{"compound": "reaction Rh(acac)3* → Rh(CH3C(O)CHC(CH2)O)(acac)2* + H* on Rh(111) precovered with 7.6 H per nm²", "system": "1.57 nm² cell, acac: acetylacetonate", "method": "harmonic transition-state theory on r2SCAN+rVV10//rev-vdW-DF2", "remark": "the same calculation in rev-vdW-DF2 missed its lab check on clean surfaces' barriers; the slab's lower magnetic state isn't used; may be too fast, as any rise to the separated fragments isn't counted", "log10 of the forward rate constant in s⁻¹ (200 °C)": 8.2, "log10 of the forward rate constant in s⁻¹ (300 °C)": 9.0, "log10 of the forward rate constant in s⁻¹ (400 °C)": 9.6}
{"compound": "the reaction BH3* + F* → BH2* + HF* on Ru(0001)", "method": "harmonic transition-state theory on rev-vdW-DF2", "remark": "this method missed its lab check on barriers", "log10 of the forward rate constant in s⁻¹ (200 °C, per site at unit coverages)": 2.5, "log10 of the forward rate constant in s⁻¹ (300 °C, per site at unit coverages)": 4.4, "log10 of the forward rate constant in s⁻¹ (400 °C, per site at unit coverages)": 5.7, "log10 of the backward rate constant in s⁻¹ (300 °C, per site at unit coverages)": 10.6}
{"compound": "SiICH₃(a) → CH₃(a) + SiI(a) on the Si-terminated (111) surface of TiSi₂ with the C54 structure", "method": "harmonic transition-state theory on rev-vdW-DF2", "remark": "this method missed its lab check on barriers", "log10 of the forward rate constant in s⁻¹ (200 °C)": -0.4, "log10 of the forward rate constant in s⁻¹ (300 °C)": 2.0, "log10 of the forward rate constant in s⁻¹ (400 °C)": 3.7, "log10 of the backward rate constant in s⁻¹ (300 °C, per site at unit coverages)": 5.3}
{"compound": "loss of one H atom from adsorbed CH₃CCH to the Mo(110) surface, leaving CH₂CCH* and H*", "method": "harmonic transition-state theory on r2SCAN+rVV10//rev-vdW-DF2", "remark": "the same calculation in rev-vdW-DF2 missed its lab check on barriers", "log10 of the forward rate constant in s⁻¹ (200 °C)": 6.8, "log10 of the forward rate constant in s⁻¹ (300 °C)": 7.9, "log10 of the forward rate constant in s⁻¹ (400 °C)": 8.7, "log10 of the backward rate constant in s⁻¹ (300 °C, per site at unit coverages)": 7.8, "log10 of the reaction probability per collision from the gas (300 °C)": 0.0}